Simulation summary

[r²SCAN] monoclinic ZrO2 in P21/c, Hf migration by the interstitial mechanism, path: the lowest for long-range travel along one line, charge +2 (remark: a rival form or path lies close; not checked against measurements): Em(ΔV/V0 = +1.5%, hydrostatic strain) = 2.363 eV, Em at -2% biaxial (001) in-plane strain = 2.538 eV, Em at +2% biaxial (001) in-plane strain = 2.338 eV, hopping barrier at ε = +1% under uniaxial stress σ ∥ [100] = 2.519 eV